Calculated properties

| formula | space group | functional | onset of strong absorption (10 per μm) [eV] | reflectance at 589 nm [%] | refractive index at 589 nm | extinction coefficient at 589 nm | refractive index at 193 nm | extinction coefficient at 193 nm |
|---|---|---|---|---|---|---|---|---|
| VSe2H | R3m | r2SCAN+rVV10 | 1.889 | 50.17 | 5.476 | 1.420 | 1.132 | 1.746 |
| Ag2CdSnTe3Se | Cm | HSE06 | 1.913 | 26.89 | 2.993 | 0.655 | 1.942 | 1.912 |
| Ga$_{5}$AlN$_{5}$As | P3, No. 143 | revTPSS | 3.195 | 24.21 | 2.931 | 0.124 | 2.368 | 1.785 |
| cadmium zirconium titanium oxide Cd$_{4}$ZrTiO$_{8}$ | P222$_{1}$, No. 17 | HLE17 | 3.397 | 13.88 | 2.188 | 0.000 | 1.927 | 1.151 |